Calculated properties

PET-OMat-S (machine-learned potential) predicts that SnS2 in Fd-3m, no. 227 has a volume of 24.2 Å³/atom.
DFT (PBE) predicts that LiCuZrS3 in Cmcm, no. 63 (+0.75% biaxial strain in the (001) plane) has a lattice constant a of 3.682 Å, a lattice constant b of 12.44 Å, a lattice constant c of 9.755 Å, a density of 3.833 g/cm³, a mean distance to the nearest neighbour of 2.418 Å and a shortest distance from S to its first shell of neighbours of 2.275 Å.
PET-OMat-S (machine-learned potential) predicts that Au2Ga3AlP6 in Cm has an energy of formation of -0.19 eV/atom.
DFT (PBE) gives Al6Se7 in P2_1/m, no. 11 (+1% biaxial strain in the (100) plane) a lattice constant a of 8.835 Å, a lattice constant b of 3.862 Å, a lattice constant c of 17.04 Å, a density of 4.150 g/cm³, a mean distance to the nearest neighbour of 2.551 Å and a shortest distance from Se to its first shell of neighbours of 2.480 Å.